At the optB88-vdW level, GaAl3P2Sb2 in Amm2 shows a theoretical E_gap of 0.56 eV.

According to HSE06, UPdSb2 in P4/nmm (+1% (001) biaxial strain) has a theoretical E_gap of 0.00 eV.

According to HSE06, NbNi in Pmma (+2.4% [001] uniaxial strain) has a theoretical E_gap of 0.00 eV.

According to r²SCAN+D3(BJ), Ti5C4O in R-3m has an average volume per atom of 10.0 A^3/atom.

At the SCAN+rVV10 level, MnP-type VS (-1.6% [100] uniaxial strain) shows an average DOS within approximately ±0.2 eV of the Fermi level of 0.842 states/eV per atom.

At the HSE06+D3(BJ) level, S2As2O9 in P21/c (at 2 GPa) shows a theoretical E_gap of 6.03 eV.

At the PBEsol level, KNi2IO6 in R3 (remark: not the ground state; doubtful) shows an average nearest-neighbour interatomic distance of 1.995 Å and a mean K-site bond distance (CN = 6) of 2.542 Å.

According to SevenNet-0 (machine-learned potential), Li3BiO4 in I-43m (at the lattice parameters of Li3NbO4) has an isotropic aggregate V_P of 5.127 km s⁻¹, a polycrystalline shear wave velocity of 2.601 km s⁻¹ and a θ_D from elastic constants of 407.0 K.